DFT results

tetragonal TiWIrCu (P4mm); LAK; average DOS within approximately ±0.2 eV of the Fermi level 0.622 states/eV per atom; average Fermi velocity 2.222 10⁵ m/s
NbMoSe4 (Cm), +1.5% uniaxial strain along [100], other dimensions held; rev-vdW-DF2; average DOS within approximately ±0.2 eV of the Fermi level 0.636 states/eV per atom; E_strained − E_unstrained 0.632 meV per atom; uniaxial stress (tension positive) 0.722 GPa